DFT results

Formula & Space group & System & Functional & Result \\
\hline
ordered Hg0.2Zn0.8S & R3m & +1% strain along [1-100], no Poisson relaxation & DFT (PBEsol) & ⟨dNN⟩ 2.341 Å; shortest Zn nearest-neighbour distance 2.310 Å; distance from Zn to its farthest first-shell neighbor 2.357 Å \\
SnPbS2 & P4/nmm & at the lattice parameters of SnPbSe2 & DFT (PBEsol) & ⟨dNN⟩ 2.721 Å; avg. NN distance at the S site (6 neighbors) 3.011 Å \\
ordered Hf0.5Zr0.5Se2 & - & two-dimensional structure, at the lattice parameters of HfZrS4 & DFT (PBEsol) & ⟨dNN⟩ 2.639 Å; distance between the outermost atomic planes 3.258 Å; avg. NN distance at the Se site (3 neighbors) 2.645 Å \\
ordered Cs0.5K0.5F & R-3m & at the lattice parameters of CsAgF2 & DFT (PBE) & ⟨dNN⟩ 2.703 Å; avg. NN distance at the K site (6 neighbors) 2.645 Å \\